GGA-PBE gives a nitrogen-on-oxygen substitution ($\mathrm{N_{O}}$) (next to 4 Mg and 2 Zn) in tetragonal Cr1 Mg6 O8 Zn1 in P4/mmm (1 out of 16) a mean density of states in a window of roughly ±0.4 eV centred on E$_{F}$ of 0.038 states/eV per atom, a spin polarisation of the electronic states near the Fermi level of 99.43 %, a net spin magnetization integrated over the cell of 7 Bohr magnetons and a largest local magnetic moment (spin contribution) of 3.232 Bohr magnetons. PBE+D3(BJ) gives orthorhombic Mo1 Nb1 Se8 W2 in Pmm2 a mean density of states in a window of roughly ±0.4 eV centred on E$_{F}$ of 0.267 states/eV per atom. r²SCAN gives Zr2V3Fe in R-3m a mean density of states in a window of roughly ±0.4 eV centred on E$_{F}$ of 0.893 states/eV per atom. MS2 gives orthorhombic Hf1 N1 Ti1 in Cmmm a mean density of states in a window of roughly ±0.4 eV centred on E$_{F}$ of 0.468 states/eV per atom. GGA-PBEsol predicts that an indium-on-silicon substitution ($\mathrm{In_{Si}}$) in AlB2-type YSi$_{2}$ (1 out of 16) has a mean density of states in a window of roughly ±0.4 eV centred on E$_{F}$ of 0.491 states/eV per atom. GGA-PBEsol predicts that a phosphorus-on-selenium substitution ($\mathrm{P_{Se}}$) (next to 3 Cu and 1 Zn) in rhombohedral Cu1 Se2 Zn1 in R3m (doped with 12.5% phosphorus) has a mean density of states in a window of roughly ±0.4 eV centred on E$_{F}$ of 0.486 states/eV per atom. r²SCAN predicts that a lead-on-germanium substitution ($\mathrm{Pb_{Ge}}$) in tetragonal Ge1 Ir1 Pd1 in P4/nmm (1 out of 8) has a mean density of states in a window of roughly ±0.4 eV centred on E$_{F}$ of 0.638 states/eV per atom. GGA-PBE gives an aluminum-on-tin substitution ($\mathrm{Al_{Sn}}$) in rhombohedral ordered Sn$_{0.25}$Si$_{0.25}$Ge$_{0.5}$ in R3m (+3% biaxial strain in the (0001) plane (cubic {111}), 1 in 7 substituted) a mean density of states in a window of roughly ±0.4 eV centred on E$_{F}$ of 0.152 states/eV per atom. rev-vdW-DF2 predicts that a neutral tellurium vacancy ($\mathrm{V_{Te}}$) in 1T-TiTe$_{2}$ (27-atom supercell) has a mean density of states in a window of roughly ±0.4 eV centred on E$_{F}$ of 0.651 states/eV per atom. SCAN gives a neutral nitrogen interstitial ($\mathrm{N_{i}}$) in AlB2-type NbB$_{2}$ (24-atom supercell) a mean density of states in a window of roughly ±0.4 eV centred on E$_{F}$ of 0.294 states/eV per atom. r²SCAN predicts that a neutral carbon vacancy ($\mathrm{V_{C}}$) in rhombohedral ordered Ta$_{0.5}$Nb$_{0.5}$C in R$\bar{3}$m (28-atom supercell) has a mean density of states in a window of roughly ±0.4 eV centred on E$_{F}$ of 0.347 states/eV per atom. rev-vdW-DF2 gives a platinum-on-nickel substitution ($\mathrm{Pt_{Ni}}$) in cubic Al2 Ni1 Ru1 in Fm$\bar{3}$m (1 out of 8) a mean density of states in a window of roughly ±0.4 eV centred on E$_{F}$ of 0.370 states/eV per atom. GGA-PBEsol gives a tantalum-on-sodium substitution ($\mathrm{Ta_{Na}}$) in monoclinic Ba1 Na1 P6 in Cm (1 out of 4) a mean density of states in a window of roughly ±0.4 eV centred on E$_{F}$ of 0.295 states/eV per atom. GGA-PBEsol predicts that TiMo3C3N in P3m1 has a mean density of states in a window of roughly ±0.4 eV centred on E$_{F}$ of 0.510 states/eV per atom and a mixing enthalpy with respect to P$\bar{6}$m2 TiMo$_{3}$N$_{4}$ and P$\bar{6}$m2 TiMo$_{3}$C$_{4}$ of 11.86 meV/atom. PW91 gives Li2GaPTe in P4/mmm (remark: doubtful) a mean density of states in a window of roughly ±0.4 eV centred on E$_{F}$ of 0.197 states/eV per atom. DFT-LDA gives antiperovskite Sc3InC in Pm-3m a mean density of states in a window of roughly ±0.4 eV centred on E$_{F}$ of 0.335 states/eV per atom. GGA-PBEsol gives an indium-on-silicon substitution ($\mathrm{In_{Si}}$) in MnP-type PtSi (doped with 25% indium) a mean density of states in a window of roughly ±0.4 eV centred on E$_{F}$ of 0.227 states/eV per atom. optB88-vdW predicts that a neutral Hf vacancy (site 3 of 3) in TiHf3NbC5 in Cm (30-atom cell) has a mean density of states in a window of roughly ±0.4 eV centred on E$_{F}$ of 0.342 states/eV per atom. PBE+D3(BJ) gives a gold-on-palladium substitution ($\mathrm{Au_{Pd}}$) in orthorhombic Pd1 S2 in Pbca (doped with 25% gold) a mean density of states in a window of roughly ±0.4 eV centred on E$_{F}$ of 0.378 states/eV per atom. r²SCAN gives an antimony-on-tantalum substitution ($\mathrm{Sb_{Ta}}$) in trigonal N4 Nb2 Ta1 Ti1 in P3m1 (1 out of 4) a mean density of states in a window of roughly ±0.4 eV centred on E$_{F}$ of 0.304 states/eV per atom. vdW-DF predicts that monoclinic Mo3 Pt1 Se3 Te5 in Pm has a mean density of states in a window of roughly ±0.4 eV centred on E$_{F}$ of 0.341 states/eV per atom. GGA-PBEsol gives a neutral titanium vacancy ($\mathrm{V_{Ti}}$) in tetragonal ordered Zr$_{0.5}$Ti$_{0.5}$N in P4/mmm (32-atom supercell) a mean density of states in a window of roughly ±0.4 eV centred on E$_{F}$ of 0.396 states/eV per atom. GGA-PBEsol predicts that an aluminum-on-lead substitution ($\mathrm{Al_{Pb}}$) in tetragonal Pb1 Pd6 Zn1 in P4/mmm (1 out of 4) has a mean density of states in a window of roughly ±0.4 eV centred on E$_{F}$ of 0.793 states/eV per atom. GGA-PBE gives tetragonal C2 N3 Ti5 in I4/mmm a mean density of states in a window of roughly ±0.4 eV centred on E$_{F}$ of 0.347 states/eV per atom.